Simulation summary

crystal; space group; functional; E_f [eV/atom]
CsGdCdTe₃; No. 63; PBE+U; -1.30